amorphous Ga-Zn oxide (Ga:Zn = 5:1), Ga atom (with a share of the trapped electrons; neighbours O at 1.86, 1.90 and 1.93 Å; nearest metal Ga at 2.80 Å; 1.54 Å from the defect) at an O vacancy (charge 0; the missing O was bonded to 2 Ga and 2 Zn; nearest metals Ga at 1.5 Å, Ga at 1.7 Å, Zn at 2.5 Å, Zn at 2.6 Å and Ga at 3.3 Å) by r²SCAN (remark: not checked against measurements; a learned potential made the glass; with the core hole its sign may differ) → Ga 1s XPS binding energy shift (initial-state approximation) referenced to the mean of all Ga sites in the defect-free film 0.58 eV, initial-state Ga 1s core-level binding energy shift relative to the same atom in the defect-free structure 0.29 eV